First-principles data

According to LAK ΔSCF on r2SCAN geometries, an O atom (neighbours Ga at 1.86 Å (which has 4 O), In at 2.25 Å (5 O), In at 2.35 Å (6 O), In at 2.41 Å (6 O); 2.4 Å from the defect) at an O vacancy (charge 0; the missing O was bonded to 1 In and 2 Ga; nearest metals Ga at 1.7 Å, Ga at 2.0 Å, In at 2.4 Å, In at 2.9 Å and Ga at 3.7 Å) in amorphous indium gallium oxide with an atomic In:Ga ratio of 2:1 (remark: not checked against measurements; a learned potential made the glass; it may ionize in a larger cell) has a ΔEB(O 1s) with respect to the pristine-film O average of 0.03 eV.
At the PBEsol ΔSCF on r2SCAN+rVV10 geometries level, an O atom (bonded to C, and to Zr of the surface) of intact adsorbed EtCOOH on hydroxylated (-111) face of monoclinic-phase ZrO2 bearing 4.5 bridging OH groups per square nanometer (surface concentration Γ = 0.75 nm⁻²) (remark: not checked against measurements; at best metastable, as a reacted form is lower; a bond of the surface opens) shows a ΔBE O 1s vs. gaseous propionic acid reference (O bonded to C) of -1.32 eV.
According to r2SCAN ΔSCF, an O atom (neighbours Ga at 1.80 Å (which has 4 O), Ga at 1.95 Å (5 O), In at 2.14 Å (5 O); 2.65 Å from the defect) at interstitial H (charge -1; as H on metal; nearest metals In at 1.9 Å, In at 1.9 Å, In at 2.8 Å, Ga at 3.0 Å and Ga at 3.1 Å) in a-In–Ga–Zn–O with cation ratio In:Ga:Zn = 2:3:1 (remark: not checked against measurements; a learned potential made the glass; usually not the lowest form at this charge; includes a lasting rearrangement of the glass; without the cell's charged background, about 0.2 eV higher per unit of positive charge) has a ΔEB(O 1s) with respect to the pristine-film O average of -1.00 eV.
According to HSE06 ΔSCF on r2SCAN+rVV10 geometries, a surface O atom (bonded to 2 La, and to Zr of the adsorbate; 0.1 Å below the adsorbate-free surface's top heavy atom) beside the adsorbed product of the step O-H* + O-Zr(C5H5)(NMe2)2* → (O)2Zr(C5H5)(NMe2)* + HNMe2 (earlier: ZrCp(NMe2)3 binds at O-H and loses NMe2 as HNMe2) on (0001) face of hexagonal-phase La2O3 after hydroxylation, with OH at an areal density of 10.0 nm⁻² (surface concentration Γ = 0.83 nm⁻²) (remark: its lab check passed, but had no case like this; one of several forms of this termination; the surface is metastable, as it has a lower form; the substrate's O line converged slowly; the product may have lower forms; a little less sure, as it converged slowly) has an O 1s chemical shift referenced to the substrate's own O 1s line of 0.37 eV.
At the PBEsol ΔSCF on r2SCAN geometries level, an O atom (bonded to 1 Ti at 1.98 Å and 2 Hf at 2.12 Å; 2.4 Å from the defect's centre; 1.9 Å into the monoclinic HfO2(010) from the electrode's outer plane) at an O vacancy (4.1 Å into the monoclinic HfO2(010) from the electrode's outer plane) in a stack of TiN(001)/monoclinic HfO2(010)/TiN(001) capacitor with excess oxygen (7.5 atoms/nm²) (remark: atoms' shifts narrowly missed their lab check; one small model of the interface; includes a wider rearrangement of the stack; atoms move off their sites; the defect has rebonded away from its first site; a lower structure may be missing; the shift's zero is unsure by a few tenths of an eV) shows a ΔBE(O 1s) vs. the defect-free m-HfO2(010) mean at 3–5.5 Å from the metal of -0.20 eV, an initial-state term of ΔEB(O 1s) relative to the mean EB at 3–5.5 Å from the metal in defect-free monoclinic HfO2(010) of 0.27 eV and a core-hole screening contribution to the O 1s BE shift, referenced to the average over sites 3–5.5 Å from the metal in defect-free m-HfO2(010) of -0.47 eV.
At the PBEsol ΔSCF on HSE06 geometries level, an O atom (bonded to 3 Ga at 1.87 to 1.95 Å; 3.5 Å from the defect's centre; 3.9 Å into the amorphous InGaZnO4 from the interface) at N on O's site with added H (charge 0; 0.7 Å into the amorphous InGaZnO4 from the interface) in a stack of a-Al2O3/a-InGaZnO4 stack (remark: atoms' shifts narrowly missed their lab check; one small model of the interface; includes a wider rearrangement of the stack) shows a change in the same atom's O 1s binding energy on introducing the defect of -0.01 eV, an initial-state term of ΔEB(O 1s) relative to the same atom in the defect-free model of 0.00 eV and a final-state relaxation contribution to the O 1s BE shift vs. the same atom with no defect of -0.01 eV.
At the r2SCAN ΔSCF level, an O atom (neighbours Ga at 1.83 Å (which has 4 O), Ga at 1.87 Å (4 O), Ga at 2.18 Å (6 O); 2.01 Å from the defect) at an O vacancy (charge +2; the missing O was bonded to 2 Ga and 1 Zn; nearest metals Zn at 1.6 Å, Ga at 2.2 Å, Ga at 2.6 Å, Zn at 3.2 Å and Ga at 3.3 Å) in amorphous gallium zinc oxide with an atomic Ga:Zn ratio of 1:1 (remark: not checked against measurements; a learned potential made the glass; includes a lasting rearrangement of the glass; without the cell's charged background, about 0.2 eV higher per unit of positive charge) shows a ΔEB(O 1s) with respect to the pristine-film O average of 0.38 eV.
According to r2SCAN ΔSCF, an O atom (neighbours Ga at 1.81 Å (which has 4 O), Zn at 1.88 Å (4 O), In at 2.10 Å (5 O); 3.72 Å from the defect) at an O vacancy with one H 3.6 Å away (charge -1; as H on metal; the missing O was bonded to 2 In and 1 Zn; the metals nearest to the vacant site are Zn at 1.4 Å, Ga at 1.5 Å, In at 2.4 Å, Zn at 2.9 Å and Zn at 3.5 Å) in a-InGaZnO4 (cooling rate 3 K/ps) (remark: not checked against measurements; a learned potential made the glass; metals trap two of the electrons, and in HSE06 such forms are almost never as stable as charge +1; without the cell's charged background, about 0.2 eV higher per unit of positive charge) has a ΔEB(O 1s) with respect to the pristine-film O average of -0.57 eV.
According to LAK ΔSCF on r2SCAN geometries, an O atom (of a hydroxyl; neighbours Zn at 2.00 Å (which has 4 O), Zn at 2.01 Å (4 O), Zn at 2.07 Å (5 O); H at 0.968 Å; 0.97 Å from the defect) at an O vacancy holding two H (charge +2; as one H on metal and a hydroxyl; the missing O was bonded to 3 In and 1 Zn; nearest metals Zn at 1.7 Å, In at 2.0 Å, In at 2.6 Å, In at 3.0 Å and In at 3.6 Å) in amorphous In-Zn oxide (In:Zn = 1:3) (remark: a learned potential made the glass; without the cell's charged background, about 0.2 eV higher per unit of positive charge) has a ΔEB(O 1s) with respect to the pristine-film O average of 2.25 eV.
At the HSE06 ΔSCF level, an O atom (bonded to 1 Si at 1.58 Å and 1 Hf at 2.06 Å with an angle of 98°; 5.4 Å from the defect's centre; 0.6 Å into the amorphous SiO2 from the interface) at an O vacancy with added H (charge -1; 0.3 Å into the amorphous SiO2 from the interface) in a stack of orthorhombic Hf0.5Zr0.5O2(100) slab supported on non-crystalline SiO2 (remark: atoms' shifts narrowly missed their lab check; one small model of the interface; the alloy is an ordered stand-in; atoms move off their sites; includes this model's interface dipole) shows an O 1s CLS referenced to the mean line inside the orthorhombic Hf0.5Zr0.5O2 without the defect of -0.38 eV.
According to LAK ΔSCF on r2SCAN geometries, an O atom (of a hydroxyl; neighbours In at 2.12 Å (which has 6 O), In at 2.12 Å (6 O); H at 0.966 Å; 0.97 Å from the defect) at interstitial H (charge +1; as a hydroxyl; nearest metals In at 2.5 Å, In at 2.5 Å, Ga at 2.5 Å, Ga at 2.5 Å and In at 2.9 Å) in a-In–Ga–Zn–O with cation ratio In:Ga:Zn = 2:1:1 (remark: a learned potential made the glass; without the cell's charged background, about 0.2 eV higher per unit of positive charge) has a ΔEB(O 1s) with respect to the pristine-film O average of 1.85 eV.
At the r2SCAN ΔSCF level, an O atom (neighbours In at 2.07 Å (which has 5 O), In at 2.13 Å (5 O), In at 2.15 Å (6 O)) in amorphous indium zinc oxide with an atomic In:Zn ratio of 2:1 (melt-quench model no. 3, without defects) (remark: not checked against measurements; a learned potential made the glass) shows a ΔEB(O 1s) with respect to the pristine-film O average of -0.25 eV.
At the LAK ΔSCF on r2SCAN geometries level, a hydroxyl's O at interstitial H (charge -1; with two electrons trapped on metals) in amorphous indium gallium oxide with an atomic In:Ga ratio of 1:2 (remark: a learned potential made the glass; without the cell's charged background, about 0.2 eV higher per unit of positive charge; some sites may ionize in a larger cell; some sites aren't minima in HSE06; most sites include a lasting rearrangement of the glass; most sites are probably less stable than at charge +1) shows an average O 1s chemical shift from the mean oxygen binding energy in the defect-free film (33 sites) of 0.99 eV, an O 1s core-level shift (CLS) from the mean O 1s BE of the defect-free film, minimum across 33 sites of 0.30 eV, a highest O 1s core-level shift among 33 sites, relative to the mean O 1s binding energy of the defect-free film of 2.26 eV, an O 1s BE shift vs. the defect-free film's O mean (average of the 6 sites with 2 Ga as bonded neighbors) of 1.11 eV, an O 1s BE shift vs. the defect-free film's O mean (average of the 4 sites with 2 In as bonded neighbors) of 0.45 eV and a ΔBE(O 1s) vs. the defect-free film's O mean, avg. of the 4 sites bonded to 2 In + 1 Ga of 1.10 eV.
At the r2SCAN ΔSCF on r2SCAN+rVV10 geometries level, an O atom (in C5HF6O2; bonded to C, and to Mg of the surface; accepting an H bond from O; one of 2 alike) of reacted hexafluoroacetylacetone (enol) (split into C5HF6O2 (on Mg) and H (on O)) on bare MgO(100) (coverage 0.71 per nm²) (remark: not checked against measurements; other products may be lower; less sure, as electrons probably drifted into a level that the hole pulls down) shows a core-level O 1s binding-energy shift relative to O bonded to C in gaseous Hhfac of -2.49 eV and a final-state (screening) contribution to the O 1s core-level binding-energy shift relative to O bonded to C in gaseous Hhfac of -1.18 eV.
At the PBEsol ΔSCF on r2SCAN+rVV10 geometries level, an O atom (bonded to C, and to 2 Ta of the surface) of intact adsorbed hexafluoroacetylacetone (enol) on bare Ta(110) surface (surface concentration Γ = 0.81 nm⁻²) (remark: not checked against measurements) shows a core-level O 1s binding-energy shift (relative to O bonded to C in gaseous Hhfac, after adding the adsorbate-free surface's work function) of -1.99 eV.
According to HSE06 ΔSCF, an O atom (bonded to 1 Ga at 1.88 Å and 3 Zn at 2.02 to 2.17 Å; 5.0 Å from the defect's centre; 5.8 Å into the amorphous InGaZn4O7 from the other interface) at an O vacancy (charge 0; 5.5 Å into the amorphous InGaZn4O7 from the interface) in a stack of a-HfO2/a-InGaZn4O7 stack (remark: atoms' shifts narrowly missed their lab check; one small model of the interface) has a change in the same atom's O 1s binding energy on introducing the defect of 0.27 eV.
According to HSE06 ΔSCF, an O atom (bonded to 1 Ti at 1.74 Å, 1 Al at 1.97 Å and 1 In at 2.44 Å; bonded to the added Ti; 0.7 Å into the amorphous In3GaZn2O8 from the interface) at Ti on In's site with added H (charge +2; 1.9 Å into the amorphous In3GaZn2O8 from the interface) in a stack of a-Al2O3/a-In3GaZn2O8 stack (remark: atoms' shifts narrowly missed their lab check; one small model of the interface) has a change in the same atom's O 1s binding energy on introducing the defect of 0.99 eV.
At the HSE06 ΔSCF on r2SCAN geometries level, an O atom (neighbours Ga at 1.88 Å (which has 4 O), Zn at 1.97 Å (4 O), Zn at 2.01 Å (3 O), Zn at 2.03 Å (4 O); 3.19 Å from the defect) at an O vacancy (charge +2; the missing O was bonded to 2 Ga and 1 Zn; nearest metals Zn at 2.3 Å, Ga at 2.9 Å, Ga at 2.9 Å, Zn at 3.0 Å and Zn at 3.2 Å) in amorphous gallium zinc oxide with an atomic Ga:Zn ratio of 1:5 (remark: not checked against measurements; a learned potential made the glass; includes a lasting rearrangement of the glass; without the cell's charged background, about 0.2 eV higher per unit of positive charge) shows a ΔEB(O 1s) with respect to the pristine-film O average of 0.48 eV.
At the HSE06 ΔSCF on r2SCAN geometries level, an O atom (neighbours Zn at 1.98 Å (which has 4 O), In at 2.19 Å (5 O), In at 2.30 Å (4 O), In at 2.34 Å (6 O); 3.65 Å from the defect) at an O vacancy (charge 0; the missing O was bonded to 2 In and 2 Zn; nearest metals Zn at 1.5 Å, In at 1.9 Å, In at 2.0 Å, Zn at 2.9 Å and Zn at 3.5 Å) in a-In–Ga–Zn–O with cation ratio In:Ga:Zn = 5:1:3 (remark: not checked against measurements; a learned potential made the glass; the structure isn't a minimum in HSE06) shows a ΔEB(O 1s) with respect to the pristine-film O average of -0.26 eV.
According to r2SCAN ΔSCF on HSE06 geometries, an O atom (bonded to 1 Si at 1.66 Å, 1 Ga at 1.89 Å and 1 Zn at 1.99 Å; bonded to the added Si; 4.6 Å into the amorphous InGaZnO4 from the interface) at Si on Ga's site with added H (charge +2; 2.6 Å into the amorphous InGaZnO4 from the interface) in a stack of a-HfO2/a-InGaZnO4 stack (remark: atoms' shifts narrowly missed their lab check; one small model of the interface; includes a wider rearrangement of the stack) has a change in the same atom's O 1s binding energy on introducing the defect of 1.80 eV.
According to r2SCAN ΔSCF, an O atom (neighbours In at 2.14 Å (which has 6 O), In at 2.17 Å (5 O), In at 2.20 Å (6 O), In at 2.46 Å (6 O); 3.7 Å from the defect) at an O vacancy holding one H (charge -1; as H on metal; the missing O was bonded to 3 In; nearest metals In at 1.7 Å, In at 2.0 Å, In at 2.3 Å, In at 2.9 Å and Zn at 3.4 Å) in amorphous In-Zn oxide (In:Zn = 5:1) (remark: not checked against measurements; a learned potential made the glass; the structure isn't a minimum in HSE06; it may ionize in a larger cell; metals trap two of the electrons, and in HSE06 such forms are almost never as stable as charge +1; without the cell's charged background, about 0.2 eV higher per unit of positive charge) has a ΔEB(O 1s) with respect to the pristine-film O average of -0.41 eV.
At the PBEsol ΔSCF on r2SCAN+rVV10 geometries level, an O atom (bonded to Si and Ge of the surface) of reacted RuO4 (split into O2Ru (on Ge and Si), O (on Si) and O (on Ge and Si)) on dimer-reconstructed Si0.5Ge0.5(100) bearing OH on Si and H on Ge in all dimers, in an alternating left-right pattern along the row (surface concentration Γ = 0.82 nm⁻²) (remark: not checked against measurements; one random arrangement of the alloy; other products may be lower) shows an EB(O 1s) − EB(O 1s, O bonded to Ru in RuO4 gas) of -4.43 eV.
At the HSE06 ΔSCF on r2SCAN geometries level, an O atom (neighbours In at 2.09 Å (which has 4 O), In at 2.11 Å (6 O), In at 2.14 Å (5 O); 2.74 Å from the defect) at interstitial H (charge -1; as H on metal; nearest metals In at 1.7 Å, In at 2.0 Å, In at 3.1 Å, In at 3.5 Å and Ga at 3.7 Å) in a-In–Ga–Zn–O with cation ratio In:Ga:Zn = 10:1:1 (remark: not checked against measurements; a learned potential made the glass; usually not the lowest form at this charge; without the cell's charged background, about 0.2 eV higher per unit of positive charge) shows a ΔEB(O 1s) with respect to the pristine-film O average of -0.39 eV.
According to r2SCAN ΔSCF on HSE06 geometries, an O atom (bonded to 2 Si at 1.64 to 1.65 Å with an angle of 115°; 4.7 Å from the defect's centre; 1.4 Å into the amorphous SiO2 from the interface) at an O vacancy (charge 0; 5.2 Å into the amorphous SiO2 from the interface) in a stack of SiO2 with an underlying Si3N4 layer (remark: atoms' shifts narrowly missed their lab check; one small model of the interface) has an O 1s binding energy shift relative to the average inside the defect-free amorphous SiO2 of -0.26 eV.
At the HSE06 ΔSCF level, an O atom (bonded to 1 Si at 1.60 Å and 1 Al at 1.67 Å with an angle of 140°; bonded to the added Al; 3.7 Å into the amorphous SiO2 from the interface) at a Si dangling bond (backed by three O) with Al in place of the Si (charge 0; 3.2 Å into the amorphous SiO2 from the interface) in a stack of SiO2 on Si(001) (remark: atoms' shifts narrowly missed their lab check; one small model of the interface) shows an O 1s binding energy shift relative to the average inside the defect-free amorphous SiO2 of -0.51 eV.
At the HSE06 ΔSCF on r2SCAN geometries level, Si incorporated on the Al sublattice adjacent to the O vacancy in rhombohedral LaAlO3 (charge +1, atom: O with 1 Si at 1.83 Å, 1 Al at 1.99 Å and 4 La at 2.58 to 2.80 Å, 1.8 Å from the defect) (remark: such values missed their lab check) shows an O 1s core-electron binding energy shift (ΔCEBE) relative to the pristine lattice of 0.36 eV.
According to r2SCAN ΔSCF on HSE06 geometries, an O atom (bonded to 2 Si at 1.64 to 1.75 Å with an angle of 106°; 3.0 Å from the defect's centre; 2.1 Å into the amorphous SiO2 from the interface) at interstitial H (charge -1; 1.2 Å into the amorphous SiO2 from the interface) in a stack of SiO2 on (1-100) 4H-SiC (remark: atoms' shifts narrowly missed their lab check; one small model of the interface; its carriers may lie in a trap of the stack's own; atoms move off their sites; the H stays a proton, with its electrons on the stack's own atoms) has an O 1s binding energy shift relative to the average inside the defect-free amorphous SiO2 of -2.46 eV.
According to HSE06 ΔSCF on r2SCAN geometries, the O atom (of those within 4 Å) whose 1s level changes most at an O vacancy (charge 0) in a-In–Ga–Zn–O with cation ratio In:Ga:Zn = 2:1:3 (remark: not checked against measurements; a learned potential made the glass; some sites may ionize in a larger cell; some sites include a lasting rearrangement of the glass) has an average O 1s chemical shift from the mean oxygen binding energy in the defect-free film (27 sites) of -0.16 eV, an O 1s core-level shift (CLS) from the mean O 1s BE of the defect-free film, minimum across 27 sites of -1.15 eV, a highest O 1s core-level shift among 27 sites, relative to the mean O 1s binding energy of the defect-free film of 0.60 eV, an O 1s XPS BE shift variability between sites (1 SD, n = 27) of 0.46 eV, a ΔBE(O 1s) vs. the defect-free film's O mean, avg. of the 3 sites bonded to 2 In + 1 Ga of -0.06 eV and a ΔBE(O 1s) vs. the defect-free film's O mean, avg. of the 4 sites bonded to 2 In + 2 Zn of -0.37 eV.
According to HSE06 ΔSCF on r2SCAN geometries, Ge incorporated on the In sublattice adjacent to Zn incorporated on the In sublattice in bixbyite In2O3 (charge 0, on the In site with 6 O at 2.18 Å and the In site with 6 O at 2.13 to 2.23 Å, atom: O with 1 Ge at 1.88 Å and 2 In at 2.15 to 2.21 Å, 1.9 Å from the defect) (remark: such values missed their lab check) has an O 1s core-electron binding energy shift (ΔCEBE) relative to the pristine lattice of -0.16 eV.
At the PBEsol ΔSCF on r2SCAN+rVV10 geometries level, an O atom (in C4H10AlO; bonded to C and Al; accepting an H bond from O) of the adsorbed product of the step O-AlEt2* + H2O2 → O-AlEt(OEt)* + H2O (earlier: AlEt3 monomer binds at O-H and loses Et as C2H6) on hydroxylated α-Al2O3(0001) (15.3 bridging OH/nm²) (surface concentration Γ = 0.73 nm⁻²) (remark: not checked against measurements; the product may have lower forms) shows an O 1s BE shift (ref. O bound to H and O in H2O2 gas) of -5.62 eV.
At the RPBE ΔSCF on r2SCAN+rVV10 geometries level, an O atom (bonded to N) of intact adsorbed Co(CO)3(NO) on bare Rh(111) surface (surface concentration Γ = 1.01 nm⁻²) (remark: not checked against measurements; at best metastable, as a reacted form is lower; a charge-transfer final state, so the main line may lie higher) shows a ΔBE(O 1s) vs. O bonded to N in Co(CO)3(NO)(g) (adsorbate-free surface work function Φ added) of -2.44 eV.
At the HSE06 ΔSCF on r2SCAN geometries level, an O atom (of a hydroxyl; neighbours Ga at 1.88 Å (which has 5 O), Ga at 1.88 Å (4 O); H at 0.971 Å; 0.97 Å from the defect) at interstitial H (charge +1; as a hydroxyl; nearest metals Ga at 2.4 Å, Ga at 2.5 Å, Ga at 2.7 Å, Ga at 2.7 Å and In at 3.5 Å) in amorphous indium gallium oxide with an atomic In:Ga ratio of 1:5 (remark: a learned potential made the glass; includes a lasting rearrangement of the glass; without the cell's charged background, about 0.2 eV higher per unit of positive charge) shows a ΔEB(O 1s) with respect to the pristine-film O average of 2.01 eV.